Calculated properties

AlTiN2 (I41/amd, tetragonal), iridium diffusion via vacancies, ordered compound, not a random alloy, X_N–V_N pair (X = migrating atom) by optB86b-vdW on r²SCAN geometries (remark: not checked against measurements) -> solute-vacancy binding energy (positive if they attract) 1.21 eV
short-circuited Cr/o-HfO2/Cr heterostructure (polar Pca2_1 phase, all layers (111)-oriented), ferroelectric thickness 6 cation layers, mismatch strain applied to the bcc Cr metal, abrupt junctions, one domain, P referred to centrosymmetric cubic fluorite by RPBE on r²SCAN+rVV10 geometries (remark: not checked against measurements; the electrode is strained by up to 5.6%; sensitive to spin) -> out-of-plane electric field in the film (negative if it opposes the polarization) 2.9 MV/cm